Calculations on ScRh$_4$Sn$_2$ (#166) with r²SCAN yield a Sc 3d orbital occupancy per atom of 1.8, a mean energy of the filled scandium 3d states measured from the Fermi level of -2.90 eV, a Rh 4d orbital occupancy per atom of 8.5, a mean energy of the filled rhodium 4d states measured from the Fermi level of -2.36 eV, a Sn 5s orbital occupancy per atom of 1.3 and a mean energy of the filled tin 5s states measured from the Fermi level of -8.22 eV. Calculations on Y$_2$Au$_3$GaAl$_4$ (#115) with r²SCAN yield a Ga 4p orbital occupancy per atom of 2.4, a mean energy of the filled gallium 4p states measured from the Fermi level of -3.68 eV, an Al 3p orbital occupancy per atom of 2.4 and a mean energy of the filled aluminum 3p states measured from the Fermi level of -3.48 eV. With r2SCAN+rVV10, we obtain for Ta$_2$NiSe$_4$S$_2$ (#12) a Ni 3d orbital occupancy per atom of 8.7, a mean energy of the filled nickel 3d states measured from the Fermi level of -2.09 eV, a Ta 5d orbital occupancy per atom of 3.8, a Se 4p orbital occupancy per atom of 4.3, a mean energy of the filled selenium 4p states measured from the Fermi level of -3.28 eV and a S 3p orbital occupancy per atom of 4.4. With r2SCAN+rVV10, we obtain for C16H18O8Zn (C2) an O 2p orbital occupancy per atom of 4.7 and a barycentre of the filled part of the O 2p band referenced to the valence band edge E$_v$ of -4.51 eV. With r²SCAN, we obtain for UHfN$_2$ (#166) a N 2p orbital occupancy per atom of 3.9 and a mean energy of the filled nitrogen 2p states measured from the Fermi level of -4.67 eV. Calculations on TlCoInCl6 (C2) with r2SCAN+U+rVV10 yield a Tl 6s orbital occupancy per atom of 2.0, a barycentre of the filled part of the Tl 6s band referenced to the valence band edge E$_v$ of -2.78 eV, a Tl 6p orbital occupancy per atom of 0.7, a Co 3d orbital occupancy per atom of 7.2, a barycentre of the filled part of the Co 3d band referenced to the valence band edge E$_v$ of -3.14 eV and an In 5s orbital occupancy per atom of 0.8. Calculations on MnCu$_{12}$Ga$_3$ (#123) with r²SCAN yield a Ga 4p orbital occupancy per atom of 2.8 and a mean energy of the filled gallium 4p states measured from the Fermi level of -4.09 eV. Calculations on Zr3Ni6As5 (Pmmn) with r²SCAN yield a Zr 4d orbital occupancy per atom of 3.2, a mean energy of the filled zirconium 4d states measured from the Fermi level of -2.90 eV, a Ni 3d orbital occupancy per atom of 8.9, a mean energy of the filled nickel 3d states measured from the Fermi level of -2.30 eV, an As 4s orbital occupancy per atom of 1.6 and a mean energy of the filled arsenic 4s states measured from the Fermi level of -12.58 eV. With r²SCAN, we obtain for LaYPd$_4$ (#216) a La 5d orbital occupancy per atom of 2.3, a mean energy of the filled lanthanum 5d states measured from the Fermi level of -2.83 eV, a La 4f orbital occupancy per atom of 0.2, a mean energy of the filled lanthanum 4f states measured from the Fermi level of -2.50 eV, an Y 4d orbital occupancy per atom of 1.8 and a mean energy of the filled yttrium 4d states measured from the Fermi level of -2.86 eV. With r²SCAN, we obtain for YbCrPoO6 (P-31c) a Po 6p orbital occupancy per atom of 1.4, a barycentre of the filled part of the Po 6p band referenced to the valence band edge E$_v$ of -5.87 eV, an O 2p orbital occupancy per atom of 4.9 and a barycentre of the filled part of the O 2p band referenced to the valence band edge E$_v$ of -3.41 eV. Calculations on LaZn$_2$ (#227) with r²SCAN yield a La 5d orbital occupancy per atom of 3.0, a mean energy of the filled lanthanum 5d states measured from the Fermi level of -1.77 eV, a La 4f orbital occupancy per atom of 0.2, a mean energy of the filled lanthanum 4f states measured from the Fermi level of -1.05 eV, a Zn 3d orbital occupancy per atom of 10 and a mean energy of the filled zinc 3d states measured from the Fermi level of -7.16 eV. Calculations on RhPt$_{12}$Ga$_3$ (#123) with r²SCAN yield a Ga 4p orbital occupancy per atom of 2.1 and a mean energy of the filled gallium 4p states measured from the Fermi level of -5.08 eV. Calculations on C$_9$H$_{12}$INO$_3$ (#4) with r2SCAN+rVV10 yield a C 2p orbital occupancy per atom of 2.7, a barycentre of the filled part of the C 2p band referenced to the valence band edge E$_v$ of -4.80 eV, a H 1s orbital occupancy per atom of 0.6, a barycentre of the filled part of the H 1s band referenced to the valence band edge E$_v$ of -6.15 eV, an O 2p orbital occupancy per atom of 4.8 and a barycentre of the filled part of the O 2p band referenced to the valence band edge E$_v$ of -3.59 eV. Calculations on LiNbO3 (P4mm) with r²SCAN yield a Nb 4d orbital occupancy per atom of 2.6, a barycentre of the filled part of the Nb 4d band referenced to the valence band edge E$_v$ of -3.62 eV, an O 2p orbital occupancy per atom of 4.9 and a barycentre of the filled part of the O 2p band referenced to the valence band edge E$_v$ of -2.23 eV. Calculations on TiPO4 (C2/c) with r2SCAN+U yield a Ti 3d orbital occupancy per atom of 2.1, a barycentre of the filled part of the Ti 3d band referenced to the valence band edge E$_v$ of -3.95 eV, a P 3p orbital occupancy per atom of 1.0, a barycentre of the filled part of the P 3p band referenced to the valence band edge E$_v$ of -8.01 eV, an O 2p orbital occupancy per atom of 5.0 and a barycentre of the filled part of the O 2p band referenced to the valence band edge E$_v$ of -5.73 eV. Calculations on CuAg$_8$Ga$_2$ (#12) with r²SCAN yield a Ga 4p orbital occupancy per atom of 2.5 and a mean energy of the filled gallium 4p states measured from the Fermi level of -3.54 eV.